First-principles data

La3YAl4O12 [Im-3m] | DFT-PBE (remark: doubtful: it includes the strain energy of another functional's geometry) | energy of mixing ΔE_mix (reference states: LaAlO3 and YAlO3, both in space group Pm-3m): 3.161 meV/atom